Simulation summary

## perovskite KNiF3 (space group Pm-3m), u change: 4.0
RPA results
NN exchange constant J_NN from the RPA (AFM > 0, FM < 0): 8.33 meV